Calculated properties

A C atom (bonded to 3 H and Si; one of 3 alike) of intact adsorbed SiMe3Cl on Ru(0001)-(2×2) with 0.25 ML of O in hcp sites (surface coverage 0.99 nm⁻²) was studied in r2SCAN ΔSCF on r2SCAN+rVV10 geometries (remark: not checked against measurements; at best metastable, as a reacted form is lower), where its initial-state part of the C 1s shift (relative to C bonded to 3 H and Si in gaseous SiMe3Cl, after adding the adsorbate-free surface's work function) equals 1.00 eV. Within r2SCAN ΔSCF on r2SCAN+rVV10 geometries, a C atom (in CH3O3S, which has no bond to the surface; bonded to 3 H and S) of reacted MeSO3H (split into CH3O3S (with no bond to the surface) and H (on O)) on TiN(111), with a full layer of O in the places of the next N, and H on one O in three (coverage 1.08 per nm²) (remark: not checked against measurements; an idealized termination; other products may be lower) is found to have an initial-state part of the C 1s shift (relative to C bonded to 3 H and S in gaseous MeSO3H, after adding the adsorbate-free surface's work function) of -1.24 eV. Within r2SCAN ΔSCF on r2SCAN+rVV10 geometries, a C atom (bonded to 3 H and C) of intact adsorbed BuSH on clean (110) surface of molybdenum (surface coverage 0.89 nm⁻²) (remark: not checked against measurements; at best metastable, as a reacted form is lower) is found to have an initial-state part of the C 1s shift (relative to C bonded to 3 H and C in gaseous BuSH, after adding the adsorbate-free surface's work function) of 0.69 eV. A C atom (in C4H9S; bonded to 2 H and 2 C; one of 2 alike) of reacted BuSH (split into C4H9S (on Co) and H (on Co)) on bare Co(0001) (coverage 1.19 per nm²) was studied in r2SCAN ΔSCF on r2SCAN+rVV10 geometries (remark: not checked against measurements; other products may be lower), where its initial-state part of the C 1s shift (relative to C bonded to 2 H and 2 C in gaseous BuSH, 1.52 and 1.53 Å from its heavy neighbours, after adding the adsorbate-free surface's work function) equals 0.74 eV. A C atom (bonded to 2 F and 2 C; one of 4 alike) of intact adsorbed octafluorocyclobutane on clean α-Al2O3(0001) (surface coverage 0.73 nm⁻²) was studied in r2SCAN ΔSCF on r2SCAN+rVV10 geometries (remark: not checked against measurements), where its initial-state part of the C 1s shift (relative to C bonded to 2 F and 2 C in gaseous C4F8) equals 0.71 eV. Within r2SCAN ΔSCF on r2SCAN+rVV10 geometries, a C atom (in a molecule with no bond to the surface; bonded to 2 H and 2 C; one of 2 alike) of intact adsorbed Ru(EtCp)2 on clean (110) surface of NiAl (surface coverage 1.08 nm⁻²) (remark: not checked against measurements) is found to have an initial-state part of the C 1s shift (relative to C bonded to 2 H and 2 C in gaseous Ru(EtCp)2, after adding the adsorbate-free surface's work function) of 0.52 eV. Within r2SCAN ΔSCF on r2SCAN+rVV10 geometries, a C atom (in C5HF6O2; bonded to O and 2 C; one of 2 alike) of reacted hexafluoroacetylacetone (enol) (split into C5HF6O2 (on Zr) and H (on O)) on pristine monoclinic ZrO2(-111) (surface coverage 0.75 nm⁻²) (remark: not checked against measurements; other products may be lower) is found to have an initial-state part of the C 1s shift (relative to C bonded to O and 2 C in gaseous Hhfac, 1.31, 1.36 and 1.52 Å from its heavy neighbours) of 0.08 eV. Within r2SCAN ΔSCF on r2SCAN+rVV10 geometries, a C atom (in C4H11NSi; bonded to 3 H and C; C-C 1.52 Å) of reacted SiH3(NEt2) (split into C4H11NSi (on Al and Ru) and 2 × H (on Ru)) on clean (110) surface of RuAl (surface coverage 1.00 nm⁻²) (remark: not checked against measurements; other products may be lower) is found to have an initial-state part of the C 1s shift (relative to C bonded to 3 H and C in gaseous SiH3(NEt2), after adding the adsorbate-free surface's work function) of 1.04 eV. A C substitutional on O (C_O) in monoclinic hafnium(IV) oxide (P2_1/c, no. 14) (charge +4, on the O site with 3 Hf at 2.04 to 2.14 Å, atom: C with 2 O at 1.31 to 1.33 Å and 2 Hf at 2.38 to 2.62 Å, part of the defect) was studied in r2SCAN ΔSCF (remark: such values missed their lab check), where its initial-state component of the C 1s XPS chemical shift, referenced to the carbon interstitial in the +4 charge state equals -2.43 eV. A C atom (in a molecule with no bond to the surface; bonded to 2 O and C) of intact adsorbed tBuCOOH on OH-terminated amorphous SiO2 (4.1 OH nm⁻²) (surface coverage 0.69 nm⁻²) was studied in r2SCAN ΔSCF on r2SCAN+rVV10 geometries (remark: not checked against measurements; one small patch, and a learned potential made the glass; the surface is metastable, as it has a lower form), where its initial-state part of the C 1s shift (relative to C bonded to 2 O and C in gaseous tBuCOOH) equals 1.06 eV. Within r2SCAN ΔSCF on r2SCAN+rVV10 geometries, a C atom (in C4H12HfO4; bonded to 3 H and O; C-O 1.46 Å) of reacted Hf(OMe)4 (inserted into a surface Ge-Si bond) on H-terminated Si0.5Ge0.5(100)-(2×1) (one H per dimer atom) (surface coverage 0.82 nm⁻²) (remark: not checked against measurements; one random arrangement of the alloy; other products may be lower) is found to have an initial-state part of the C 1s shift (relative to C bonded to 3 H and O in gaseous Hf(OMe)4) of 1.26 eV. A C atom (in C6H16NSi; bonded to H, N and 2 C; one of 2 alike) of reacted SiH3(NiPr2) (split into C6H16NSi (on Cu) and H (on Cu)) on clean (111) surface of copper (surface coverage 1.14 nm⁻²) was studied in r2SCAN ΔSCF on r2SCAN+rVV10 geometries (remark: not checked against measurements; other products may be lower), where its initial-state part of the C 1s shift (relative to C bonded to H, N and 2 C in gaseous SiH3(NiPr2), after adding the adsorbate-free surface's work function) equals 1.06 eV.